Simulation summary

- hexagonal gallium(III) nitride, hydrogen at an interstitial site adjacent to nitrogen-site arsenic, charge state -1, Cs symmetry: HSE06 at r2SCAN's lattice bond length H-Ga (the shortest at the defect) 1.619 Å
- CuAu-I ordered In₀.₅Ga₀.₅As, hydrogen at an interstitial site adjacent to an arsenic vacancy, In/Ga ordered on alternating (001) planes (real alloy mostly random), charge state 0, Cs symmetry: RPBE at r2SCAN's lattice (remark: the structure may be metastable in r2SCAN) bond length H-Ga (at the defect, 64-site cell, one k-point) 1.587 Å
- zinc-blende gallium(III) phosphide (space group F4̄3m, cubic), hydrogen at an interstitial site, q = -1, C3v: PBEsol at r2SCAN's lattice bond length H-Ga (at the defect, 64-site cell, one k-point) 1.740 Å